With HSE06 on r2SCAN geometries, we obtain for an In atom (bonded to 5 O and 1 H; to 5 O without the defect; 1.85 Å from the defect) at an O vacancy holding one H (charge +1; as H on metal; the missing O was bonded to 2 In and 1 Ga; nearest metals In at 1.8 Å, In at 2.0 Å, Ga at 2.8 Å, In at 3.6 Å and Ga at 3.7 Å) in amorphous indium-gallium oxide (1:1 In:Ga) (remark: such values missed their lab check, which had only other elements; a learned potential made the glass; includes a lasting rearrangement of the glass) a quadrupole coupling C_Q of ¹¹⁵In of -249 MHz.

With transition-state theory on ωB97M-V//r2SCAN+rVV10, we obtain for bis(cyclopentadienyl)dimethylhafnium adsorbed on hydroxylated ZrO2(-111) in the monoclinic phase, with 4.5 bridging OH/nm² (supercell area 1.33 nm², p_gas = 10 Pa) (remark: not checked against measurements; includes a rearrangement of the surface) a log10 of the equilibrium fractional coverage by the intact molecule, ignoring reactions (250 °C) of -4.3.

With HSE, we obtain for the N vacancy in sinoite (Si2N2O) (charge -2, spin 1/2, about C1 symmetry, nucleus: O with 2 Si at 1.61 to 1.68 Å, 3.44 Å from the atom with the most spin) a principal ¹⁷O hyperfine value (smallest in size) of -6.36 MHz, a principal ¹⁷O hyperfine value (middle in size) of -7.01 MHz, a principal ¹⁷O hyperfine value (largest in size) of -15.0 MHz and a core-polarization part of the isotropic ¹⁷O hyperfine coupling of 1.81 MHz.

Calculations on a complex of an Al dopant on a Hf site and a N dopant on an O site in m-HfO2 (charge +3, spin 1/2, on the O site with 3 Hf at a mean 2.08 Å, about C1 symmetry, nucleus: Hf with 7 O at 2.05 to 2.29 Å, 3.21 Å from the atom with the most spin) with DD-PBE0 on HSE06 geometries (remark: the isotropic part lacks core polarization) yield an isotropic ¹⁷⁷Hf hyperfine coupling a of 27.8 MHz and an axial ¹⁷⁷Hf hyperfine coupling b (A∥ = a + 2b) of 3.00 MHz.